Simulation summary

| Crystal | Space group | Functional | Lowest ω_opt(Γ) (< 0 if imaginary) [cm-1] |
|---|---|---|---|
| Mg2Cd5S7 | R3m | r2SCAN | 23.88 |